| compound | space group | case | theory | remark | result |
|---|---|---|---|---|---|
| delta-niobium(III) nitride | - | - | WC | - | density of states within about 0.2 eV of the Fermi energy 0.491 states/eV per atom; ⟨v_F⟩ 8.400 10⁵ m/s |
| Cu3TaTi2 | #156 | under 15 GPa pressure | LDA | - | density of states within about 0.2 eV of the Fermi energy 0.938 states/eV per atom |
| SiSn | #164 | - | PBEsol | - | density of states within about 0.2 eV of the Fermi energy 0.301 states/eV per atom; G_VRH 19.24 GPa; Young's modulus (Voigt–Reuss–Hill average) 51.76 GPa; single-crystal elastic constant C11 71.61 GPa; single-crystal elastic constant C12 46.20 GPa; single-crystal elastic constant C13 38.55 GPa |
| PtZrSi2 | #26 | uniaxial strain ε = +2% along [010] | rSCAN | - | density of states within about 0.2 eV of the Fermi energy 0.450 states/eV per atom; energy relative to the unstrained structure 3.748 meV atom⁻¹; uniaxial stress (+ tensile, − compressive) 3.650 GPa |
| ZnAgMn6N2 | #123 | +2.4% strain along the [100] axis, no transverse cell relaxation | PBEsol | - | density of states within about 0.2 eV of the Fermi energy 0.869 states/eV per atom; spin polarisation near the Fermi level -6.05 %; largest atomic spin magnetic moment 3.196 μ_B; energy relative to the unstrained structure 5.987 meV atom⁻¹; uniaxial stress (+ tensile, − compressive) 6.972 GPa |
| ReWSe2Te2 | #187 | - | r2SCAN | - | density of states within about 0.2 eV of the Fermi energy 0.465 states/eV per atom |
| C15b AuBe5 | - | - | r2SCAN | - | density of states within about 0.2 eV of the Fermi energy 0.146 states/eV per atom |
| Au4C3 | #166 | - | LDA | - | density of states within about 0.2 eV of the Fermi energy 0.425 states/eV per atom |
| Al2GaN2As | #44 | - | PBE | - | density of states within about 0.2 eV of the Fermi energy 0.142 states/eV per atom; G_VRH 66.83 GPa; Young's modulus (Voigt–Reuss–Hill average) 170.1 GPa |
| NiCoHfSi2 | #119 | biaxial ε_∥ = -1.2%, (001) plane | PBEsol | - | density of states within about 0.2 eV of the Fermi energy 0.705 states/eV per atom; energy relative to the unstrained structure 3.119 meV atom⁻¹; mean in-plane stress σ_∥ (positive = tensile) -3.256 GPa |
| Hf4CN3 | #65 | using the Ti4CN3 cell parameters | r2SCAN | - | density of states within about 0.2 eV of the Fermi energy 0.202 states/eV per atom |
| W2IrPt | Pmm2 | -2.25% biaxial strain in the (100) plane, other dimensions held | PBEsol | - | density of states within about 0.2 eV of the Fermi energy 0.459 states/eV per atom; ⟨v_F⟩ 5.445 10⁵ m/s; energy relative to the unstrained structure 42.95 meV atom⁻¹; mean in-plane stress σ_∥ (positive = tensile) -21.68 GPa |
| In6SbBi | #187 | - | LDA | doubtful | density of states within about 0.2 eV of the Fermi energy 0.547 states/eV per atom |
| HgGe2SnTe5 | #156 | - | optB88-vdW | - | density of states within about 0.2 eV of the Fermi energy 0.679 states/eV per atom |
| WNbS2Se2 | #156 | - | rev-vdW-DF2 | - | density of states within about 0.2 eV of the Fermi energy 0.475 states/eV per atom |
| C15 Ni2La | - | - | PBE | - | density of states within about 0.2 eV of the Fermi energy 0.601 states/eV per atom |
| Al2RhRu | #123 | - | PBE | - | density of states within about 0.2 eV of the Fermi energy 0.412 states/eV per atom; ⟨v_F⟩ 5.477 10⁵ m/s |
| In2NaSr | #225 | uniaxial strain ε = -0.8% along [110] | PBE | - | density of states within about 0.2 eV of the Fermi energy 0.532 states/eV per atom; ⟨v_F⟩ 7.888 10⁵ m/s; energy relative to the unstrained structure 0.080 meV atom⁻¹; uniaxial stress (+ tensile, − compressive) -0.171 GPa |
| BiSn | #166 | - | r2SCAN | - | density of states within about 0.2 eV of the Fermi energy 0.567 states/eV per atom; ⟨v_F⟩ 12.38 10⁵ m/s; energy relative to the Cmce phase 116.0 meV atom⁻¹ |
| rock-salt gallium monoarsenide | - | - | PBEsol | - | density of states within about 0.2 eV of the Fermi energy 0.543 states/eV per atom; ⟨v_F⟩ 9.713 10⁵ m/s |
| Nb4Ta2C3 | #164 | uniaxial strain ε = -1.5% along [1-100] | LAK | doubtful | density of states within about 0.2 eV of the Fermi energy 0.241 states/eV per atom |
| Ni2PtCoSi4 | #6 | - | optB88-vdW | - | density of states within about 0.2 eV of the Fermi energy 0.284 states/eV per atom |
| Ni3Pd2Co | #38 | biaxial ε_∥ = -1.2%, (001) plane | PBE | - | density of states within about 0.2 eV of the Fermi energy 1.376 states/eV per atom; spin polarisation near the Fermi level -76.01 %; largest atomic spin magnetic moment 1.909 μ_B; energy relative to the unstrained structure 2.166 meV atom⁻¹; mean in-plane stress σ_∥ (positive = tensile) -2.347 GPa |
| Ti2Si3C5 | #160 | - | rev-vdW-DF2 | - | density of states within about 0.2 eV of the Fermi energy 0.335 states/eV per atom |